First-principles data

We ran HSE06@PBE on Cd2Ta2O7 (Fd-3m) and found that its computed lowest direct bandgap is 4.108 eV.

In experiments on unstrained InP (sphalerite, F-43m), the band gap is 1.35 eV (at Γ). When zinc-blende InP (F-43m) (-1.2% biaxial strain in the (001) plane) is calculated with DFT-LDA, the computed lowest direct bandgap is 0.428 eV.